At the r2SCAN+rVV10 level, Li3BiTe (I4/mmm) shows a net magnetization of 0.0 μB/atom.
According to r2SCAN+rVV10, AgCsSiTe$_3$ (P222$_1$, orthorhombic) has a net magnetization of 0.0 μB/atom.